Calculated properties

## non-crystalline In-Zn oxide of metal composition In:Zn = 1:2, Zn atom (bonded to 4 O; 2.38 Å from the defect) at interstitial H (charge -1; as a hydroxyl; nearest metals Zn at 2.4 Å, Zn at 2.4 Å, In at 2.6 Å, In at 2.7 Å and Zn at 2.7 Å)
LAK on r2SCAN geometries results
remark: such values missed their lab check; a learned potential made the glass; it may ionize in a larger cell; metals trap two of the electrons, and in HSE06 such forms are almost never as stable as charge +1; includes a lasting rearrangement of the glass
QCC C_Q for Zn-67: -21.8 MHz

## amorphous InGaZnO_x (In/Ga/Zn molar ratio 1/3/6), Zn atom (bonded to 3 O and 1 H; to 4 O without the defect; 1.74 Å from the defect) at an O vacancy holding one H (charge +1; as H on metal; the missing O was bonded to 1 Ga and 3 Zn; nearest metals Zn at 1.7 Å, Zn at 2.1 Å, Ga at 2.7 Å, Zn at 2.7 Å and Ga at 3.5 Å)
r2SCAN results
remark: such values missed their lab check; a learned potential made the glass
QCC C_Q for Zn-67: -15.6 MHz
asymmetry parameter of the nuclear quadrupole interaction: 0.55

## non-crystalline Ga-Zn oxide of metal composition Ga:Zn = 1:2, Zn atom (bonded to 4 O; 3.47 Å from the defect) at an O vacancy holding one H (charge -1; as H on metal; the missing O was bonded to 1 Ga and 2 Zn; nearest metals Zn at 1.4 Å, Ga at 1.6 Å, Zn at 2.3 Å, Zn at 3.2 Å and Zn at 3.3 Å)
r2SCAN results
remark: such values missed their lab check; a learned potential made the glass; metals trap two of the electrons, and in HSE06 such forms are almost never as stable as charge +1
QCC C_Q for Zn-67: -18.4 MHz
asymmetry parameter of the nuclear quadrupole interaction: 0.84

## non-crystalline In-Zn oxide of metal composition In:Zn = 1:5, Zn atom (bonded to 4 O at 1.92 to 1.98 Å), defect-free quenched configuration #4
HSE06 on r2SCAN geometries results
remark: such values missed their lab check; a learned potential made the glass; the sign means little, as η is near 1
QCC C_Q for Zn-67: 21.2 MHz